{"compound": "NbAu2Zn3", "space_group": "P4/mmm", "system": "(110) surface, 8.1 Å film", "method": "DFT (PBEsol)", "specific surface energy [J m⁻²]": 1.4}
{"compound": "kotulskite (PdTe)", "space_group": "P63/mmc", "system": "P substituting for Te, 1 in 16", "method": "WC", "remark": "doubtful: it includes the strain energy of another functional's geometry", "energy of substitution [eV]": 0.4}
{"compound": "AlPtLi2", "space_group": "F-43m, No. 216", "system": "neutral lithium antisite on the platinum site, 64-atom supercell", "method": "mBEEF", "density of states within about 0.4 eV of the Fermi energy [states/eV per atom]": 0.338}
{"compound": "(1 0 0) BiCa4Te2I surface", "space_group": "I4/mmm, No. 139", "system": "6.3 Å thin film", "method": "DFT (PBEsol)", "ionization potential [eV]": 4.3}
{"compound": "Zn2BaSb2", "space_group": "P4/nmm, No. 129", "method": "DFT (PBEsol)", "frequency of the lowest Γ-point optical mode (negative values denote imaginary frequencies) [1/cm]": 45.19}
{"compound": "Sn5Ge5Si2", "space_group": "Pm, No. 6", "system": "bismuth dopant on a germanium site (next to 1 Ge and 3 Sn), site fraction 1/10", "method": "DFT (r2SCAN)", "density of states within about 0.4 eV of the Fermi energy [states/eV per atom]": 0.163}
{"compound": "(11-20) Al4CuAg2Ir surface", "space_group": "P3m1, No. 156", "system": "10.5 Å thin film", "method": "DFT (r2SCAN)", "remark": "doubtful: the cells may differ in a second way, such as a distortion that only some of them made, so their differences needn't come from the stated change", "specific surface energy [J m⁻²]": 1.4}
{"compound": "Ti5Ta", "space_group": "P-62m", "system": "V substituting for Ta, 1 in 6", "method": "mBEEF", "density of states within about 0.4 eV of the Fermi energy [states/eV per atom]": 1.351}